Calculated properties

r2SCAN+rVV10 predicts that I-covered Al(100) at a coverage of 3.1 I atoms/nm², starting from the clean surface (1.27 nm² cell) (remark: a rebuilt layer, which a real surface needn't reach; from a provisional projection) has an initial mean ICOHP of intact Al–Al backbonds, surface Al later bonded to 1 added I of -2.01 eV and a mean ICOHP of remaining aluminum–aluminum back bonds after the modification at surface Al attached to 1 added I of -2.04 eV.